Computed values

Calculations on KFeSSe in Cc (+3.6% biaxial strain parallel to (001)) with DFT (PBE) (remark: not the ground state) yield a volume per atom of 27.8 Å^3/atom. Calculations on NbNi₉Ga₂ in P4/mmm (-2% biaxial strain parallel to (001)) with DFT (PBEsol) yield a volume per atom of 11.1 Å^3/atom.